- ZrGeSSe3 [Cmc21]: r2SCAN+D3(BJ) (remark: doubtful) mean electron effective mass 0.52 m_e
- Hf$_8$C$_3$N$_3$ [No. 2], V$_\text{Hf}^{0}$ defect (site 2 of 5), 28-atom supercell: LDA density of states within about 0.4 eV of the Fermi level 0.385 states/eV per atom
- BeZnTe$_2$ [No. 33], (010) slab, film 8.2 angstroms in thickness: r2SCAN electron affinity 3.0 eV
- KNa2GaH6 [Fm-3m]: r2SCAN mean electron effective mass 0.37 m_e
- Sc2RuNi [Fm-3m], (110) surface, 4.4 Å film: HSE06 calculated band gap 0.0 eV
- ZrIn3 [I4/mmm], (100) surface, 4.2 Å film: LDA work function 4.2 eV
- ZrAu [No. 129], In$_\text{Au}$ defect, 1 in every 16 substituted: r2SCAN+SOC density of states within about 0.4 eV of the Fermi level 0.498 states/eV per atom
- HfPt$_3$Se$_8$, Nb$_\text{Pt}$ defect (site 2 of 2) in a sheet, 1 in every 9 substituted: HSE06 work function 4.8 eV
- In$_2$AlSb$_3$ [No. 59], (010) slab, film 11.7 angstroms in thickness: HISS (remark: doubtful) density of states within about 0.2 eV of the Fermi level 0.265 states/eV per atom
- Zr$_4$VC$_2$N$_3$ [No. 44], v$_\text{Zr}^{0}$ defect (site 3 of 4), 30-atom supercell: r2SCAN density of states within about 0.4 eV of the Fermi level 0.299 states/eV per atom
- Fe2PtPdNi2 [P4/mmm], (110) surface, 5.6 Å film: HISS (remark: doubtful: it includes the strain energy of another functional's geometry) surface energy 1.6 J/m2
- Mg$_{14}$AlSn [No. 149], V$_\text{Mg}^{0}$ defect (next to 2 Al and 10 Mg), 48-atom host supercell, chemical potentials taken from the elemental phases: PBEsol formation energy 0.7 eV
- Ta3Mo3Si8 [Amm2]: r2SCAN formation energy -0.4 eV/atom
- CoCu$_6$Al [No. 166], (11$\bar{2}$0) slab, film 6.0 angstroms in thickness: HISS density of states within about 0.2 eV of the Fermi level 0.253 states/eV per atom, spin polarisation near the Fermi level -8.09 %, largest spin moment on one atom 1.945 μB
- RhNi$_4$ [No. 87], (110) slab, film 11.9 angstroms in thickness: HSE06 (remark: doubtful: the cells may be in different spin or electronic states, so their differences needn't come from the stated change) density of states within about 0.2 eV of the Fermi level 0.261 states/eV per atom, spin polarisation near the Fermi level -14.85 %, largest spin moment on one atom 1.126 μB
- Y$_2$Sc$_4$P$_2$As$_3$Sb [No. 8]: r2SCAN density of states within about 0.4 eV of the Fermi level 0.118 states/eV per atom, shear modulus (Hill average) 55.27 GPa, Young's modulus (Hill average) 136.3 GPa, energy of mixing from Sc6P2As3Sb and Y6P2As3Sb in the C2/m structure 29.08 meV/atom, Poisson's ratio (Hill average) 0.233, longitudinal speed of sound in a polycrystal 5.763 km/s
- VFe$_2$Pd$_4$Pt$_2$ [No. 12]: r2SCAN (remark: doubtful) density 12.62 g/cm³, mean distance to the nearest neighbour 2.622 Å, lattice constant a 11.26 Å, lattice constant b 3.900 Å, lattice constant c 8.106 Å, β of the conventional cell 133.7 °
- BaSrCu [No. 1], Au$_\text{Cu}$ defect (site 2 of 2), 1 in every 12 substituted: PBEsol lattice constant a 4.350 Å, lattice constant b 7.420 Å, lattice constant c 8.045 Å, mean distance from the doped site to its 2 nearest neighbours 2.602 Å, change in volume per atom 0.461 %
- La$_3$AgAl$_3$Ge$_2$ [No. 189], (10$\bar{1}$0) slab, film 12.6 angstroms in thickness: HSE06 work function 2.4 eV
- Cs$_2$ZnF$_5$ [No. 123], V$_\text{F}^{0}$ defect (6-fold site), 32-atom supercell: r2SCAN mean outward shift of the defect site's first shell of neighbours 0.105 Å, largest shift of a host atom 0.148 Å
- Co$_3$Pd$_3$HfGe$_4$ [No. 6]: HSE06 density of states within about 0.4 eV of the Fermi level 0.364 states/eV per atom, energy of mixing from Co6HfGe4 and Pd6HfGe4 in the P-6m2 structure 73.61 meV/atom
- V$_3$RuRh$_4$ [No. 38]: r2SCAN (remark: doubtful: the cells may be in different spin or electronic states, so their differences needn't come from the stated change) lattice constant a 4.285 Å, lattice constant b 5.375 Å, lattice constant c 9.326 Å
- V$_2$Cr$_2$GaSe$_8$ [No. 44]: r2SCAN largest spin moment on one atom 2.988 μB
- ZrCuGe [No. 139]: LDA density of states within about 0.4 eV of the Fermi level 0.341 states/eV per atom
- ZnAl$_2$Se$_4$ [No. 111], Al$_\text{i}^{0}$ defect, 56-atom supercell: r2SCAN largest shift of a host atom 0.312 Å
- RuAgO$_4$ [No. 15], Co$_\text{Ru}$ defect, 1 in every 4 substituted: BLYP (remark: doubtful: it includes the strain energy of another functional's geometry) substitution energy 2.2 eV
- Mo3VS5Se3 [P3m1], neutral Se interstitial, 36-atom cell: PBEsol+DMFT largest lasting moment of a d shell in the paramagnet 0.494 μB, largest instantaneous moment of a d shell 1.848 μB
- AgSO$_4$ [No. 82]: MACE-MPA-0 (machine-learned potential) (remark: doubtful: it relaxed to a cell whose proportions differ from the given one's by over 8%) volume 16 Å³/atom
- Mg$_2$Pd$_3$AuZn$_{10}$ [No. 8]: PBEsol density of states within about 0.4 eV of the Fermi level 0.293 states/eV per atom, energy of mixing from MgPd2Zn5 and MgAu2Zn5 in the Immm structure 0.201 meV/atom
- HfZrSnS$_2$Te$_3$Se [No. 8]: TM calculated band gap 0.0 eV
- Hg$_2$Mo$_2$O$_7$ [No. 13], Nb$_\text{Mo}$ defect, 1 in every 8 substituted: PET-MAD-S 1.6 (machine-learned potential) substitution energy -1.3 eV
- MnS$_2$ [No. 164], 2D sheet, layer count 2: rVV10+SOC density of states within about 0.2 eV of the Fermi level 0.297 states/eV per atom, largest spin moment on one atom 2.854 μB, largest orbital moment on one atom, in size 0.001 μB